MgO3Pt (R3c) by MN15-L => lowest photon energy hν with α ≥ 10 μm⁻¹ 2.376 eV, reflectance (589 nm) 29.91 %, n at 589 nm 3.411, extinction coefficient k at 589 nm 0.096, n at 193 nm 1.207, extinction coefficient k at 193 nm 1.444
La2SSe2 (Cmcm) by GGA-PBEsol => lowest photon energy hν with α ≥ 10 μm⁻¹ 2.479 eV, reflectance (589 nm) 30.27 %, n at 589 nm 3.408, extinction coefficient k at 589 nm 0.349, n at 193 nm 1.802, extinction coefficient k at 193 nm 2.071
Ga2In2STe5 (Cm) by HSE06+D3(BJ) => lowest photon energy hν with α ≥ 10 μm⁻¹ 2.009 eV, reflectance (589 nm) 35.09 %, n at 589 nm 3.809, extinction coefficient k at 589 nm 0.588, n at 193 nm 1.680, extinction coefficient k at 193 nm 2.405
CdMg2S2Se (Cmc2_1) by GGA-PBEsol => lowest photon energy hν with α ≥ 10 μm⁻¹ 3.559 eV, reflectance (589 nm) 18.96 %, n at 589 nm 2.543, extinction coefficient k at 589 nm 0.001, n at 193 nm 2.150, extinction coefficient k at 193 nm 1.605
F3In2O3TlW (R3) by GGA-PBEsol => lowest photon energy hν with α ≥ 10 μm⁻¹ 2.482 eV, reflectance (589 nm) 24.44 %, n at 589 nm 2.956, extinction coefficient k at 589 nm 0.001, n at 193 nm 1.972, extinction coefficient k at 193 nm 1.232
CoRhAs2P2 (Pc) by GGA-PBEsol => lowest photon energy hν with α ≥ 10 μm⁻¹ 0.977 eV, reflectance (589 nm) 51.04 %, n at 589 nm 5.320, n at 193 nm 1.390, extinction coefficient k at 193 nm 2.480
ZnV2O6 (zinc metavanadate) (C2) by GGA-PBEsol => lowest photon energy hν with α ≥ 10 μm⁻¹ 2.962 eV, reflectance (589 nm) 19.95 %, n at 589 nm 2.615, extinction coefficient k at 589 nm 0.000, n at 193 nm 1.572, extinction coefficient k at 193 nm 1.638
AlGaIn2O6 (Cm) by HSE06+D3(BJ) => lowest photon energy hν with α ≥ 10 μm⁻¹ 4.947 eV, reflectance (589 nm) 8.703 %, n at 589 nm 1.837, extinction coefficient k at 589 nm 0.000, n at 193 nm 2.009, extinction coefficient k at 193 nm 0.344
InLiMg2Se4 (Ama2) by r²SCAN => lowest photon energy hν with α ≥ 10 μm⁻¹ 3.143 eV, reflectance (589 nm) 17.85 %, n at 589 nm 2.457, extinction coefficient k at 589 nm 0.115, n at 193 nm 2.305, extinction coefficient k at 193 nm 1.750
Ag2AsSbSe2 (Pmn2_1) by MN15-L => lowest photon energy hν with α ≥ 10 μm⁻¹ 1.358 eV, reflectance (589 nm) 32.95 %, extinction coefficient k at 589 nm 0.892, n at 193 nm 2.041, extinction coefficient k at 193 nm 1.720
MoO8WZr (Cc) by MS0 => lowest photon energy hν with α ≥ 10 μm⁻¹ 3.781 eV, reflectance (589 nm) 16.66 %, n at 589 nm 2.379, extinction coefficient k at 589 nm 0.000, n at 193 nm 2.064, extinction coefficient k at 193 nm 1.279
Ga2MgN4Sn (Pmm2) by GGA-PBEsol => lowest photon energy hν with α ≥ 10 μm⁻¹ 2.614 eV, reflectance (589 nm) 21.57 %, n at 589 nm 2.687, extinction coefficient k at 589 nm 0.332, n at 193 nm 2.359, extinction coefficient k at 193 nm 1.532
TeSeO4 (Pmc21) by GW (G0W0 from r2SCAN) => lowest photon energy hν with α ≥ 10 μm⁻¹ 5.480 eV, reflectance (589 nm) 12.23 %, n at 589 nm 2.075, extinction coefficient k at 589 nm 0.000, n at 193 nm 2.636, extinction coefficient k at 193 nm 1.122
BaSr3O8 (Pmm2) by DD-RSH-CAM => lowest photon energy hν with α ≥ 10 μm⁻¹ 7.587 eV, reflectance (589 nm) 5.276 %, n at 589 nm 1.596, extinction coefficient k at 589 nm 0.000, n at 193 nm 1.734, extinction coefficient k at 193 nm 0.000
BeMg5S3Te3 (Cm) by AK13 => lowest photon energy hν with α ≥ 10 μm⁻¹ 4.919 eV, reflectance (589 nm) 12.52 %, n at 589 nm 2.095, extinction coefficient k at 589 nm 0.000, n at 193 nm 2.793, extinction coefficient k at 193 nm 1.720
Be3Ge4MgP8 (C2) by HSE06 => lowest photon energy hν with α ≥ 10 μm⁻¹ 3.235 eV, reflectance (589 nm) 27.03 %, n at 589 nm 3.166, extinction coefficient k at 589 nm 0.003, n at 193 nm 2.321, extinction coefficient k at 193 nm 2.876